{"formula": "Cs3(B12H12)Br", "sg": "R-3m, no. 166", "case": "(11-20) surface, terminated by a half layer of Cs, with 2 H beneath, from the bulk band edges", "xc": "r2SCAN meta-GGA", "ionization potential [eV]": 5.49}
{"formula": "LiGaCl4", "sg": "P21/c", "case": "(100) surface, ending in Cl over GaCl, from the bulk band edges", "xc": "r2SCAN meta-GGA", "ionization potential [eV]": 8.82}
{"formula": "Sr4MoO6", "sg": "C2/c, no. 15", "case": "(11-1) surface, Sr2O2-terminated, with Sr beneath, from the bulk band edges", "xc": "r2SCAN+U", "ionization potential [eV]": 2.44}
{"formula": "C6H4Cl2CuN2S", "sg": "P21/m", "case": "(001) surface, ending in 2 H over half a plane of C and C2H2, from the bulk band edges", "xc": "r2SCAN+rVV10", "ionization potential [eV]": 5.26}
{"formula": "BaCuTe2O7", "sg": "Ama2, no. 40", "case": "(010) surface, terminated by a half layer of O, with O beneath, from the bulk band edges", "xc": "HSE06 hybrid DFT", "ionization potential [eV]": 8.73}
{"formula": "NaFeF3", "sg": "Cmcm, no. 63", "case": "(130) surface, NaF-terminated, with 2 F beneath, from the bulk band edges", "xc": "r2SCAN+U", "ionization potential [eV]": 4.18}
{"formula": "Cu10Hg3Zn2Sn5S20", "sg": "C2", "case": "(001) surface, ending in half a plane of Hg over S, Cu, S, Sn and S, from the bulk band edges", "xc": "r2SCAN meta-GGA", "ionization potential [eV]": 4.98}
{"formula": "MgNi2O4", "sg": "I41/a", "case": "(110) surface, ending in O over Ni2O2, from the bulk band edges", "xc": "r2SCAN meta-GGA", "ionization potential [eV]": 6.16}
{"formula": "SrSc2O4", "sg": "Pnma", "case": "(001) surface, ending in O over SrO, from the bulk band edges", "xc": "r2SCAN meta-GGA", "ionization potential [eV]": 5.66}
{"formula": "GdAl22O34", "sg": "P-1", "case": "(001) surface, ending in half a plane of GdO2 over 2 Al, from the bulk band edges", "xc": "HSE06 hybrid DFT", "ionization potential [eV]": 3.39}
{"formula": "ordered Ge0.3125Si0.6875", "sg": "Cm, no. 8", "case": "(001) surface, terminated by a half layer of Ge, with Si, Si, Ge, Si, Si, Si, Si, Si and Si beneath, from the bulk band edges", "xc": "r2SCAN meta-GGA", "ionization potential [eV]": 4.82}
{"formula": "RuMo2S4", "sg": "P-1, no. 2", "case": "(010) surface, S-terminated, with MoS beneath, from the bulk band edges", "xc": "r2SCAN meta-GGA", "ionization potential [eV]": 5.24}
{"formula": "LiCaSb", "sg": "Pnma, no. 62", "case": "(210) surface, Sb-terminated, with Ca beneath, from the bulk band edges", "xc": "r2SCAN meta-GGA", "ionization potential [eV]": 4.01}
{"formula": "rhombohedral LaAlO3", "sg": "R-3c, no. 167", "case": "(10-14) surface, O-terminated, with LaAlO beneath, from the bulk band edges", "xc": "r2SCAN meta-GGA", "ionization potential [eV]": 6.77}
{"formula": "Ca9Sn3O2", "sg": "P-3m1, no. 164", "case": "(10-10) surface, CaSn-terminated, with 2 Ca beneath, from the bulk band edges", "xc": "r2SCAN meta-GGA", "ionization potential [eV]": 3.47}
{"formula": "Li2NbF6", "sg": "P-31m", "case": "(10-10) surface, ending in LiF2 over NbF2, from the bulk band edges", "xc": "HSE06 hybrid DFT", "ionization potential [eV]": 5.00}